HSE06 gives Ag4Cd2SnGeS8 (Pm) a mixing enthalpy with respect to Pmn21 Ag2CdGeS4 and Pmn21 Ag2CdSnS4 of 2.212 meV/atom.